DFT results

full-Heusler Co2CrSi, double counting: fixed, bands: pbesol, kelvin: 600 by PBEsol+DMFT at 600 K with a fixed double counting => magnetic-ion contribution to the states at the poorer edge of the DMFT gap (0 if there is no gap or a wide band sets it) 0.00 %